Computed values

PET-OMat-S (machine-learned potential) predicts that MnCoPt2 (Pmmm, No. 47) (uniaxial strain ∥ [100]: -1.2%) has a volume of 13.0 Å³ per atom.
revPBE gives TiMoCo4 (F-43m, No. 216) a volume of 12.3 Å³ per atom.